wurtz-stannite AgCd2GaS4, Ti replacing Ga, 1/4 substitution | r2SCAN+rVV10 | net spin magnetisation per cell 1 Bohr magnetons | maximum local spin moment 0.806 Bohr magnetons
neptunium hydride (NpH3) (No. 164), La replacing Np, 1/12 substitution | DFT-r2SCAN (remark: doubtful: it includes the strain energy of another functional's geometry) | energy of substitution -0.7 eV
Fe-Co-Pd-Ni compound Fe2CoPdNi2, (100)-oriented film, ~11 Å thick, indexed on the ordered crystal's axes, outermost Ni replaced by Au | DFT-PBEsol | workfunction 4.7 eV
barium magnesium hydride (Ba2MgH6) (No. 225), (111) slab, 13.8 Å thick film | DFT-HSE06 | CBM depth below vacuum 0.8 eV
Cr-Ni compound CrNi2 (No. 139), (001) slab, 10.7 Å thick film | DFT-r2SCAN | electronic DOS in a window of about ±0.2 eV centered on the Fermi energy 1.206 states/eV per atom
NbMo2Se6 (Cm), sheet, 2 layers | r2SCAN+D3(BJ)-ATM | calculated bandgap energy 0.0 eV
La4PoTe3 (No. 221) | PET-MAD-S 1.6 (machine-learned potential) | highest zone-center phonon frequency of the computed cell 136.9 cm^-1 | alloy formation enthalpy from the Fm-3m parent compounds LaPo and LaTe 15.66 meV per atom
Zr-Zn-In-Al compound ZrZnInAl (No. 47), Mg replacing In, 1/8 substitution | DFT-PBEsol (remark: doubtful) | energy of substitution 0.1 eV